Compound, Symmetry, Case, Theory, Remark, Result
ZrTi2N3, P2/m, -2.4% axial strain in the [010] direction, PET-OMAD-S (machine-learned potential), -, E_strained − E_unstrained 6.006 meV per atom; σ_uniaxial (tensile > 0) -8.079 GPa
LaSb2As3, P-6m2, (10-10)-plane biaxial strain: +1.5%, r2SCAN, -, E_strained − E_unstrained 4.016 meV per atom; avg. in-plane stress (+ = tension) 1.683 GPa
δ-TiN, -, +1.5% [001]/[110] shear strain, PET-MAD-S 1.6 (machine-learned potential), -, E_strained − E_unstrained 0.781 meV per atom; shear stress component 1.760 GPa
c-BP, -, (001)-plane biaxial strain: +1.6%, PW91, -, E_strained − E_unstrained 6.382 meV per atom; avg. in-plane stress (+ = tension) 5.794 GPa
GaAl3N4, P3m1, "under biaxial strain of -1.5% in the (0001) plane, other dimensions fixed", PBE, -, E_strained − E_unstrained 7.990 meV per atom; avg. in-plane stress (+ = tension) -7.800 GPa
Si3C5, -, "free-standing 2D crystal, isotropic in-plane strain of +0.8%", MACE-MPA-0+D3(BJ) (machine-learned potential), -, E_strained − E_unstrained 1.830 meV per atom; avg. in-plane σ_2D (tension > 0) 1.896 N/m
rhombohedral LaAlO3, -, +3% axial strain in the [0001] direction, vdW-DF, -, E_strained − E_unstrained 10.41 meV per atom; σ_uniaxial (tensile > 0) 9.604 GPa
MgAg2In, Fm-3m, -4.5% uniaxial strain along [111], PBEsol, doubtful, E_strained − E_unstrained 19.98 meV per atom
Ga4Al2P5As, Cm, (001)-plane biaxial strain: -1%, PET-MAD-S 1.6 (machine-learned potential), -, E_strained − E_unstrained 2.114 meV per atom; avg. in-plane stress (+ = tension) -1.600 GPa
CaMgGe, F-43m, (111)-plane biaxial strain: -2%, PBEsol, -, E_strained − E_unstrained 5.866 meV per atom; avg. in-plane stress (+ = tension) -1.827 GPa
PaOBr3, C2/m, +1.2% shear strain between [100] and [010], CHGNet 0.3.0+D3(BJ) (machine-learned potential), -, E_strained − E_unstrained 0.026 meV per atom; shear stress component 0.017 GPa
FeCrSi2, P2_1, -1.5% axial strain in the [100] direction, SevenNet-l3i5 (machine-learned potential), -, E_strained − E_unstrained 1.446 meV per atom; σ_uniaxial (tensile > 0) -2.686 GPa
WMoS4, P-6m2, "+1.5% uniaxial deformation along [0001], cell otherwise fixed", rev-vdW-DF2, -, E_strained − E_unstrained 0.377 meV per atom; σ_uniaxial (tensile > 0) 0.678 GPa
TiNbAlC, P-6m2, "under biaxial strain of +1.6% in the (0001) plane, other dimensions fixed", PET-OMAD-S (machine-learned potential), -, E_strained − E_unstrained 7.544 meV per atom; avg. in-plane stress (+ = tension) 5.204 GPa
Mo7CrN8, P3m1, (0001)-plane biaxial strain: +3.6%, PBEsol, -, E_strained − E_unstrained 41.60 meV per atom; avg. in-plane stress (+ = tension) 17.76 GPa
Li7Mg, P-6m2, (0001)-plane biaxial strain: +2.4%, MACE-MPA-0 (machine-learned potential), -, E_strained − E_unstrained 2.398 meV per atom; avg. in-plane stress (+ = tension) 0.777 GPa
Ge4Te3S, -, "sheet, +0.8% biaxial strain in its plane", PET-OMat-S (machine-learned potential), -, E_strained − E_unstrained 0.787 meV per atom; avg. in-plane σ_2D (tension > 0) 0.333 N/m
Ba2TiSnO6, Pmm2, -1% biaxial strain in the (001) plane, rigid-ion Morse (force field), doubtful, E_strained − E_unstrained 2.264 meV per atom; avg. in-plane stress (+ = tension) -2.760 GPa
CuInTe2, R3m, (0001)-plane biaxial strain: -0.8%, PET-OMAD-S (machine-learned potential), -, E_strained − E_unstrained 1.193 meV per atom; avg. in-plane stress (+ = tension) -0.796 GPa
FeCoPtNi, Pmmm, (001)-plane biaxial strain: +1.5%, EAM (force field), -, E_strained − E_unstrained 1.676 meV per atom; avg. in-plane stress (+ = tension) 1.438 GPa
Pb2BiNbO6, Amm2, (010)-plane biaxial strain: -2%, MACE-MPA-0 (machine-learned potential), -, E_strained − E_unstrained 3.842 meV per atom; avg. in-plane stress (+ = tension) -1.789 GPa
Mg2CdO3, C2/m, (100)-plane biaxial strain: +0.75%, LDA, -, E_strained − E_unstrained 1.132 meV per atom; avg. in-plane stress (+ = tension) 2.297 GPa
MgCd3S2Se2, Amm2, +2.4% biaxial strain in the (010) plane, SevenNet-0 (machine-learned potential), -, E_strained − E_unstrained 7.234 meV per atom; avg. in-plane stress (+ = tension) 1.795 GPa
LiCuB2C2, Imm2, +0.8% axial strain in the [001] direction, PBEsol, -, E_strained − E_unstrained 0.765 meV per atom; σ_uniaxial (tensile > 0) 3.993 GPa
NaLiTaNbO6, R3, +0.5% uniaxial strain along [1-100], PBE, -, E_strained − E_unstrained 0.088 meV per atom; σ_uniaxial (tensile > 0) 0.760 GPa
CaBi2SnO6, R-3, +1.5% biaxial strain in the (0001) plane, PBE+D3(BJ), -, E_strained − E_unstrained 4.572 meV per atom; avg. in-plane stress (+ = tension) 3.098 GPa
MnB2, P6/mmm, (0001)-plane biaxial strain: +1.5%, SevenNet-l3i5 (machine-learned potential), -, E_strained − E_unstrained 3.972 meV per atom; avg. in-plane stress (+ = tension) 5.558 GPa
PbCdS2O6, Pm, +1% axial strain in the [001] direction, LDA, -, E_strained − E_unstrained 0.221 meV per atom; σ_uniaxial (tensile > 0) 0.549 GPa
In3Al2P5, R3m, +1.6% axial strain in the [0001] direction, PBEsol, -, E_strained − E_unstrained 2.243 meV per atom; σ_uniaxial (tensile > 0) 1.950 GPa
hexagonal close-packed Ru, -, "under biaxial strain of -3.6% in the (11-20) plane, other dimensions fixed", GFN1-xTB (tight binding), -, E_strained − E_unstrained 72.01 meV per atom; avg. in-plane stress (+ = tension) -25.66 GPa
CaF2, Fm-3m, "under biaxial strain of +2% in the (001) plane, other dimensions fixed", PBE, -, E_strained − E_unstrained 6.265 meV per atom; avg. in-plane stress (+ = tension) 3.546 GPa
HP3-SiS2, -, (001)-plane biaxial strain: +1.5%, r2SCAN, -, E_strained − E_unstrained 0.720 meV per atom; avg. in-plane stress (+ = tension) 0.399 GPa